First-principles data

[PBE0] NaTl₁₁Pa₄F₃₂ (Amm2, no. 38): calculated density = 6.80 g/cm3
[r2SCAN] Ba3SrCu8Te8 (Pm): calculated density = 6.59 g/cm3, formation energy with respect to competing phases = 39 meV/atom, cohesive energy = 3.71 eV atom⁻¹
[r2SCAN] Cs₃RbSc₁₂Hf₈N₂₄ (P3̄m1, no. 164): calculated density = 7.32 g/cm3, formation energy with respect to competing phases = 22 meV/atom, cohesive energy = 6.35 eV atom⁻¹
[r²SCAN+rVV10] Ta₄SeS₇ (P3̄m1, no. 164): calculated density = 7.17 g/cm3, formation energy with respect to competing phases = 3 meV/atom, cohesive energy = 5.98 eV atom⁻¹, N(E_F) = 0.49 per eV per atom
[r²SCAN+rVV10] MgAl₂Sb₂Te (Imm2, no. 44): calculated density = 4.07 g/cm3, formation energy with respect to competing phases = 67 meV/atom, cohesive energy = 3.33 eV atom⁻¹
[r2SCAN] Ca₆Ir (R3̄, no. 148): calculated density = 2.67 g/cm3, formation energy with respect to competing phases = 19 meV/atom, cohesive energy = 2.99 eV atom⁻¹, N(E_F) = 0.68 per eV per atom
[r2SCAN] Ni₂PtGa₃ (Cmmm, no. 65): calculated density = 9.54 g/cm3, formation energy with respect to competing phases = 11 meV/atom, cohesive energy = 4.40 eV atom⁻¹, N(E_F) = 0.35 per eV per atom
[r2SCAN] Sr₃Y₆₈U₂Mo₁₁O₁₄₄ (P1̄, no. 2): calculated density = 5.42 g/cm3, formation energy with respect to competing phases = 30 meV/atom, cohesive energy = 6.91 eV atom⁻¹, N(E_F) = 0.00 per eV per atom